Computed values

When N on O's site near the interface of amorphous HfO2 on amorphous InGa3Zn2O8 (5.5 Å into the amorphous HfO2 from interface 1, at a site bonded to 4 Hf) is calculated with HSE06 (remark: one site in one model; this method missed its lab check), the 14N isotropic hyperfine interaction at the main spin-bearing atom, charge state +4 is 34.0 MHz.